{"formula": "FeSi-type AlPt (001)", "case": "t_film = 4.9 Å", "xc": "DFT (r2SCAN)", "electronic density of states near the Fermi level (within about 0.2 eV) [states/eV per atom]": 0.491}
{"formula": "trigonal Pt4SeS7", "sg": "P3m1", "case": "sheet, N = 2 layers", "xc": "DFT (LDA)", "theoretical lowest direct band-gap energy E_dir [eV]": 1.033}
{"formula": "CaF2", "sg": "Fm-3m", "case": "neutral F vacancy, 24-atom cell, F-rich", "xc": "DFT-PBEsol", "formation energy E_f [eV]": 6.64}
{"formula": "CaC2-type strontium carbide (110)", "case": "t_film = 5.8 Å", "xc": "r2SCAN+D3(BJ)", "specific surface energy [J/m2]": 0.49}
{"formula": "orthorhombic ReMo2TaS8", "sg": "Pmm2", "case": "chlorine on the sulfur site (next to 1 Mo and 2 Ta), 1 out of 16", "xc": "rev-vdW-DF2", "substitutional energy [eV]": -0.27}
{"formula": "rhombohedral Al2NP", "sg": "R-3m", "case": "neutral missing nitrogen atom, 28 atoms/cell", "xc": "DFT-PBE", "electronic density of states near the Fermi level (within about 0.4 eV) [states/eV per atom]": 0.320}
{"formula": "monoclinic AlGaAsSb", "sg": "Cm", "xc": "DFT (r2SCAN)", "ΔH_f [eV atom⁻¹]": -0.37}
{"formula": "rhombohedral GaAl2TiO6", "sg": "R3", "xc": "DFT-PBEsol", "remark": "doubtful", "electronic density of states near the Fermi level (within about 0.4 eV) [states/eV per atom]": 0.343, "near-E_F spin polarization [%]": 97.27}
{"formula": "Mo2SiGe", "case": "(100) film, ~10 Å thick, outermost Mo replaced by V", "xc": "DFT-PBEsol", "work function [eV]": 4.32}
{"formula": "TaNbN2", "sg": "Pmc21", "xc": "LAK", "electronic density of states near the Fermi level (within about 0.4 eV) [states/eV per atom]": 0.305}
{"formula": "orthorhombic TaCu3Se2S2", "sg": "Cmm2", "xc": "rev-vdW-DF2", "theoretical band gap [eV]": 1.71}
{"formula": "indium bismuthide", "case": "(110) film, ~10 Å thick, outermost Bi replaced by P", "xc": "hybrid DFT (HSE06)", "electron affinity [eV]": 4.67}
{"formula": "silver", "case": "(111) film, approximately 10 Å thick", "xc": "DFT-PBEsol", "electronic density of states near the Fermi level (within about 0.2 eV) [states/eV per atom]": 0.295}
{"formula": "clinocervantite (antimony tetroxide)", "case": "(100)-oriented surface, t_film = 8.7 Å", "xc": "SevenNet-0 (machine-learned potential)", "specific surface energy [J/m2]": 0.88}
{"formula": "monoclinic Al2InScN4", "sg": "P2/m", "xc": "SevenNet-0 (machine-learned potential)", "G_H [GPa]": 107.3, "isotropic Young's modulus in the Voigt–Reuss–Hill (VRH) scheme [GPa]": 274.3}
{"formula": "monoclinic Ge3Si3N8", "sg": "Pm", "case": "oxygen on the nitrogen site (site 6 of 8), 12.5% O-doped", "xc": "DFT-PBEsol", "lattice parameter a [Å]": 7.726, "unit-cell edge length b [Å]": 3.022, "c [Å]": 7.910, "average distance from the dopant site to its 3 nearest neighbors [Å]": 1.912, "relative change in volume per atom [%]": 1.351}